Computed values

HSE06 predicts that orthorhombic Ag$_3$PS$_4$ [Pmn2$_1$, #31] (+1.5% biaxial strain parallel to (001)) has a longest distance from P to its first shell of neighbours of 2.068 Å and a strain normal to the (001) plane of -1.275 %. r2SCAN predicts that monoclinic KNa$_2$POS$_3$ [Cm, #8] (pressure: 1.5 GPa) has a longest distance from P to its first shell of neighbours of 1.531 Å and a change in volume of -5.592 %. r2SCAN+D3(BJ) gives black P [Cmce, #64] (ε_[100] = -0.75%, uniaxial) a longest distance from P to its first shell of neighbours of 2.248 Å and a mean transverse strain of 0.306 %. HSE06 gives Cd3In2GaP3Se3 [Cm] (+1.6% biaxial strain in the (010) plane) a longest distance from P to its first shell of neighbours of 2.598 Å and a strain normal to the (010) plane of -1.138 %. r2SCAN gives monoclinic BaP$_3$ [C2/m, #12] (+3% biaxial strain parallel to (100)) a longest distance from P to its first shell of neighbours of 2.240 Å and a strain normal to the (100) plane of -2.447 %. r2SCAN gives Al6P5As [C222] (at 3 GPa) a longest distance from P to its first shell of neighbours of 2.353 Å and a change in volume of -3.125 %. r2SCAN gives orthorhombic B$_4$PAs$_2$Sb [Pmm2, #25] a longest distance from P to its first shell of neighbours of 2.027 Å. HSE06 predicts that orthorhombic KAu$_2$PSe$_4$ [I222, #23] (pressure: 3 GPa) has a longest distance from P to its first shell of neighbours of 2.217 Å and a change in volume of -13.96 %. r2SCAN gives monoclinic Zn$_4$AsPN$_6$ [Cm, #8] (-1% biaxial strain parallel to (010)) a longest distance from P to its first shell of neighbours of 1.707 Å and a strain normal to the (010) plane of 0.727 %. r2SCAN predicts that orthorhombic Ga$_2$Al$_2$PAs$_3$ [Fmm2, #42] (-1.5% biaxial strain parallel to (001)) has a longest distance from P to its first shell of neighbours of 2.369 Å and a strain normal to the (001) plane of 1.348 %. HSE06 predicts that In4AlP4Sb [Imm2] has a longest distance from P to its first shell of neighbours of 2.569 Å. r2SCAN gives Ag2VPO6 [C2/m] (at 4 GPa) a longest distance from P to its first shell of neighbours of 1.541 Å and a change in volume of -4.838 %. r2SCAN gives orthorhombic CdSnPAs [I2$_1$2$_1$2$_1$, #24] (+2% biaxial strain parallel to (100)) a longest distance from P to its first shell of neighbours of 2.597 Å and a strain normal to the (100) plane of -2.333 %. r2SCAN predicts that MoPAs [Cmc21] (-2.25% biaxial strain in the (001) plane) has a longest distance from P to its first shell of neighbours of 2.483 Å and a strain normal to the (001) plane of 1.634 %. r2SCAN predicts that orthorhombic Ga$_2$BP$_3$ [Cmc2$_1$, #36] (ε_[010] = -1.5%, uniaxial) has a longest distance from P to its first shell of neighbours of 2.052 Å and a mean transverse strain of 0.266 %. r2SCAN predicts that monoclinic In$_5$P$_2$As$_2$Sb [Cm, #8] (ε_[100] = +1.6%, uniaxial) has a longest distance from P to its first shell of neighbours of 2.596 Å and a mean transverse strain of -0.369 %. r2SCAN gives orthorhombic GaAl$_2$BP$_4$ [Pmm2, #25] (pressure: 4.5 GPa) a longest distance from P to its first shell of neighbours of 2.320 Å and a change in volume of -4.052 %. r2SCAN gives orthorhombic Be$_2$PN$_3$ [Cmc2$_1$, #36] (pressure: 10 GPa) a longest distance from P to its first shell of neighbours of 1.685 Å and a change in volume of -3.924 %. r2SCAN predicts that cristobalite-type PNO [I2$_1$2$_1$2$_1$, #24] (ε_[100] = +1.6%, uniaxial) has a longest distance from P to its first shell of neighbours of 1.598 Å and a mean transverse strain of -0.050 %. HSE06+D3 gives monoclinic AuPS$_2$ [Pm, #6] (+2% biaxial strain parallel to (100)) a longest distance from P to its first shell of neighbours of 2.289 Å and a strain normal to the (100) plane of -1.504 %. HSE06 predicts that orthorhombic CdP$_2$ (-2.4% biaxial strain parallel to (001)) has a longest distance from P to its first shell of neighbours of 2.201 Å and a strain normal to the (001) plane of 2.314 %. HSE06 gives orthorhombic KNa$_2$P [Pmmn, #59] (-0.75% biaxial strain parallel to (001)) a longest distance from P to its first shell of neighbours of 2.934 Å and a strain normal to the (001) plane of 0.932 %. r2SCAN gives orthorhombic B$_4$P$_2$AsSb [Pmm2, #25] (pressure: 15 GPa) a longest distance from P to its first shell of neighbours of 1.958 Å and a change in volume of -8.456 %. HSE06 predicts that monoclinic InGaBAlP$_4$ [Pm, #6] (ε_[001] = -3.6%, uniaxial) has a longest distance from P to its first shell of neighbours of 2.477 Å and a mean transverse strain of 0.996 %.